Computed values

At the r²SCAN level, a P interstitial in cubic Ta (tantalum metal) in Im-3m, no. 229 (most stable site, P next to 6 Ta) shows a nearest P–Ta separation of 2.26 Å and a d(P–nearest ideal Ta site) of 1.65 Å.